First-principles data

With r2SCAN meta-GGA, we obtain for Mo3NiGe3Si (R3) a computed band-gap energy of 0.00 eV.

Calculations on SnV2Br6 (P321, No. 150) with r2SCAN+rVV10 yield a computed band-gap energy of 1.32 eV.

Measurements on BaO (rocksalt, Fm-3m) find a band gap of 4.0 eV. With HSE06 hybrid DFT, we obtain for B8 BaO a computed band-gap energy of 3.80 eV.

With r2SCAN meta-GGA, we obtain for AgAl4 (R-3m, No. 166) a computed band-gap energy of 0.00 eV.

Calculations on Zn11SnTe8Se4 (P1, No. 1) with HSE06 hybrid DFT yield a computed band-gap energy of 1.22 eV.

With r2SCAN meta-GGA, we obtain for Cs3Nb8O12 (I4/mmm, No. 139) a computed band-gap energy of 0.00 eV.

Calculations on SrGe2 (P63mc) with HSE06 hybrid DFT yield a computed band-gap energy of 0.00 eV.

Calculations on Tl2BaCa6Sn2As2Se7 (P-3m1, No. 164) with r2SCAN+rVV10 yield a computed band-gap energy of 0.39 eV.

Calculations on Ga3O(NO2)3(NO3)4 (R3, No. 146) with HSE06 hybrid DFT yield a computed band-gap energy of 4.01 eV.

With r2SCAN meta-GGA, we obtain for Ag2Sc2ZrO6 (C2/m) a computed band-gap energy of 2.90 eV.

Calculations on CsLaTh2O6 (C2/m, No. 12) with HSE06 hybrid DFT yield a computed band-gap energy of 4.24 eV.

With HSE06 hybrid DFT, we obtain for Pb16HgZr15O48 (R3, No. 146) a computed band-gap energy of 3.09 eV.

With r2SCAN meta-GGA, we obtain for ScHf6TiN10 (C2/m, No. 12) a computed band-gap energy of 0.00 eV.

With HSE06 hybrid DFT, we obtain for NH4Cd2F5 (P21/m, No. 11) a computed band-gap energy of 5.76 eV.

Calculations on Hg3ZnF4 (R-3) with HSE06 hybrid DFT yield a computed band-gap energy of 1.67 eV.

Calculations on B4AsP3 (Pmn21, No. 31) with r2SCAN+rVV10 yield a computed band-gap energy of 1.13 eV.